First-principles data

crystal, theory, remark, result
Ga diffusion along the (11-21)[1-100] symmetric tilt grain boundary in hcp Ru, r²SCAN, this method missed its lab check, excess energy of Ga on a substitutional site over the most favorable Ga configuration there 0.00 eV; relative stability of the Ga_Ru–V_Ru pair (energy above the most stable Ga state there) 1.69 eV
lattice diffusion of Ga in Rh, PBEsol, the same calculation in r2SCAN missed its lab check, excess energy of Ga on a substitutional site over the most favorable Ga configuration there 0.00 eV; relative stability of the Ga_Rh–V_Rh pair (energy above the most stable Ga state there) 1.93 eV